## monoclinic Ba$_2$CuMnAl$_2$F$_{14}$ (C2/c)
r²SCAN+U results
distance between the nearest aluminum and fluorine atoms: 1.78 Å
distance between the nearest copper and fluorine atoms: 1.89 Å
distance between the nearest manganese and fluorine atoms: 2.12 Å
distance between the nearest barium and fluorine atoms: 2.68 Å

## Sc6Ag5Ga (Cmmm)
r2SCAN meta-GGA results
number of electrons in occupied 4p states per Ga atom: 3.0
occupied Ga 4p band center relative to the Fermi level: -2.16 eV

## Na4Ga3Ge3O12(BH4) (P-43n)
r2SCAN meta-GGA results
number of electrons in occupied 4p states per Ge atom: 1.0
band center ε_4p − E$_{VBM}$ of occupied Ge states: -3.22 eV
number of electrons in occupied 1s states per H atom: 1.0
band center ε_1s − E$_{VBM}$ of occupied H states: -2.26 eV
number of electrons in occupied 2p states per B atom: 3.0
band center ε_2p − E$_{VBM}$ of occupied B states: -1.08 eV

## tetragonal Ti$_2$Rh$_9$Sn (P4/mmm)
r2SCAN meta-GGA results
imaginary dielectric function ε$_2$ (interband only) at 0.5 eV: 71
imaginary dielectric function ε$_2$ (interband only) at 0.75 eV: 62
imaginary dielectric function ε$_2$ (interband only) at 1 eV: 66
imaginary dielectric function ε$_2$ (interband only) at 1.25 eV: 54
imaginary dielectric function ε$_2$ (interband only) at 1.5 eV: 44
imaginary dielectric function ε$_2$ (interband only) at 2 eV: 36